Calculated properties

| Formula | Symmetry | System | Functional | Result |
|---|---|---|---|---|
| VSrH2O | I4/mcm | - | r2SCAN meta-GGA | elastic constant (C11) 186 GPa; elastic constant (C12) 53.5 GPa; elastic constant (C13) 45.2 GPa; elastic constant (C33) 228 GPa; elastic constant (C44) 64.6 GPa; elastic constant (C66) 79.4 GPa |
| In2ZnMgF6 | Fm-3m | - | r2SCAN meta-GGA | shear modulus 33.4 GPa; Young's modulus 88.3 GPa; Poisson ratio 0.32; density 5.24 g/cm³; hydrostatic bulk modulus 81.6 GPa; universal anisotropy index 0.04 |
| NiAs-type BiNi | - | - | r2SCAN meta-GGA | electrons per atom (filled shells, Ni 3d) 8.9; band centre from the Fermi level (filled shells, Ni 3d) -1.82 eV; electrons per atom (filled shells, Bi 6s) 1.8; band centre from the Fermi level (filled shells, Bi 6s) -11.30 eV; electrons per atom (filled shells, Bi 6p) 3.3; band centre from the Fermi level (filled shells, Bi 6p) -3.60 eV |
| LaPd4B | P6/mmm | - | r2SCAN meta-GGA | wavelength (dip in reflectance) 740 nm; reflectance (dip in reflectance) 54 % |
| NpLi2NaBr8 | P-1 | - | r²SCAN+U | magnetic moment 0.00 μB/atom |
| IrFe2O6 | Pnnm | - | r²SCAN+U | nearest neighbours (Ir–O) 1.91 Å; nearest neighbours (Fe–O) 1.92 Å |
| TlRbCl2 | P4/mmm | - | r²SCAN+rVV10 shifted to the HSE06 gap | refractive index at long wavelengths 1.98; electronic permittivity 3.91; refractive index at 589 nm 2.05; birefringence at long wavelengths 0.004; birefringence at 589 nm 0.005; Abbe number 19 |
| KVPS5 | C2/m | - | r²SCAN+rVV10 | mean Bader basin volume (K) 21.7 Å³; mean Bader basin volume (V) 9.2 Å³; mean Bader basin volume (P) 10.0 Å³; mean Bader basin volume (S) 29.5 Å³ |
| Gd5O10Te2I3 | C2/m | - | r2SCAN meta-GGA | electron density of states mass 3.0 m_e; effective density of conduction states at 300 K 1.3e+20 per cm³; distance to the next conduction band of its spin 0.01 eV; hole mass 2.7 m_e; hole density of states mass 3.8 m_e; effective density of valence states at 300 K 1.9e+20 per cm³ |
| AuPd6Ni2 | C2/m | - | r2SCAN meta-GGA | states at the Fermi level 0.73 per eV per atom |
| AuPt3Th4 | Imm2 | - | r2SCAN meta-GGA | plasma frequency 4.18 eV; rms Fermi velocity 5.02 ×10⁵ m/s; resistivity times mean free path 15.4 ×10⁻¹⁶ Ω m²; lowest plasma frequency 3.74 eV; highest plasma frequency 4.66 eV; resistivity times mean free path along best axis 13.0 ×10⁻¹⁶ Ω m² |
| KCuSc2S4 | Cmcm | - | r²SCAN with spin–orbit coupling | valence spin splitting 0.00 meV; valence spin splitting coefficient α 0.00 eV Å; conduction spin splitting 0.00 meV; conduction spin splitting coefficient α 0.00 eV Å |
| Zn15Co2Y2 | R-3m | - | r2SCAN meta-GGA | magnetic moment 0.00 μB/atom |
| Ir4RhSc5 | P4/mmm | 193Ir Mössbauer spectrum | r2SCAN meta-GGA | mean isomer shift against Ir metal 1.11 mm/s |
| FeTeCl7 | P1 | - | r²SCAN+U+rVV10 | sizes of spin moments (with spin-orbit coupling, Fe) 3.86 μB |
| CuPd4Ni | P4/mmm | - | r2SCAN meta-GGA | calculated band gap 0.00 eV |